DFT results

compound; space group; method; remark; energy of mixing from Zr4PtAg and Zr4PtAu in the P4/mmm structure [meV/atom]
Zr8Pt2AgAu; I4/mmm, #139; rev-vdW-DF2; doubtful: it includes the strain energy of another functional's geometry; -1.139